Computed values

[r2SCAN+rVV10 on rescaled PBEsol geometries] titanium nitride in Fm-3m, No. 225, close-packed A-type step (square microfacet) on the N-terminated (111) surface, (223) vicinal, 12.0 Å terraces, step height 1 layer, no reconstruction, 2nd-lowest-energy edge termination (PBEsol, midpoint μ), min. CN = 3 at Ti, N deficit 1.3 atoms/period vs bulk + terraces (remark: run without spin, though a magnetic state lies lower; such dipoles came out smaller than the few measured ones): step-edge dipole p_step per unit cell along the step (positive if the work function drops) = 2.184 D